Calculated properties

Q: What does optB88-vdW//r2SCAN+rVV10 give for the reaction O-H* + HfCp(NMe2)3 → O-Hf(C5H5)(NMe2)2* + HNMe2 (HfCp(NMe2)3 = (cyclopentadienyl)tris(dimethylamido)hafnium) at a full inhibitor layer of acetic acid (bound by AcOH + OH* → C2H3O2* + H2O; 6.7 per nm²), less one molecule per cell, on amorphous HfO2 surface bearing 6.7 OH groups per nm² (1.19 nm² supercell) (remark: not checked against measurements; a surface atom is drawn up, over an unknown barrier; from a constrained structure, not a true saddle; one patch of a glass that a learned potential made; the top may be a constrained point on the way into the layer)?
A: The saddle-point energy relative to the isolated reactants is 1.50 eV and the shift of the transition-state energy by the inhibitor, inhibited less uninhibited surface, each at its best site is 3.23 eV.

Task: estimate the rev-vdW-DF2//r2SCAN+rVV10 result for the reaction [C6H4N3]* + Ru(tmm)(CO)3 → [C6H4N3]Ru(tmm)(CO)2* + CO (Ru(tmm)(CO)3 = tricarbonyl(trimethylenemethane)ruthenium) at a full inhibitor layer of benzotriazole (bound by benzotriazole → C6H4N3* + ½ H2; 5.0 per nm²) on bare TiN(100) slab (1.78 nm² supercell) (remark: not checked against measurements; from a constrained structure, not a true saddle; other bonds change too).
Answer: saddle-point energy relative to the isolated reactants 5.94 eV and activation energy E_a referenced to the adsorbed state 6.25 eV

Q: What does r2SCAN+rVV10 give for the reaction HfCp(NMe2)3 → C11H22HfN3* + H* (by C-H scission; HfCp(NMe2)3 = (cyclopentadienyl)tris(dimethylamido)hafnium) at a full inhibitor layer of acetylacetone (enol) (bound by Hacac → C5H7O2* + ½ H2; 2.5 per nm²) on clean (0001) surface of ruthenium (1.57 nm² supercell) (remark: not checked against measurements; the inhibitors move aside, over an unknown barrier)?
A: The saddle-point energy relative to the isolated reactants is 0.56 eV, the activation energy E_a referenced to the adsorbed state is 1.59 eV, the shift of the transition-state energy by the inhibitor, inhibited less uninhibited surface, each at its best site is 3.62 eV and the final-state energy with products adsorbed, relative to reactants at infinite separation is 0.25 eV.

Task: estimate the optB88-vdW//r2SCAN+rVV10 result for the reaction [C2H3O2]* + Ru(chd)(CO)3 → [C2H3O2]Ru(chd)(CO)2* + CO (Ru(chd)(CO)3 = tricarbonyl(1,3-cyclohexadiene)ruthenium) at a full inhibitor layer of acetic acid (bound by AcOH + OH* → C2H3O2* + H2O; 3.4 per nm²) on amorphous SiO2 surface bearing 4.1 OH groups per nm² (1.45 nm² supercell) (remark: not checked against measurements; from a constrained structure, not a true saddle; one patch of a glass that a learned potential made; the slab has a lower form).
Answer: saddle-point energy relative to the isolated reactants 0.76 eV and activation energy E_a referenced to the adsorbed state 1.70 eV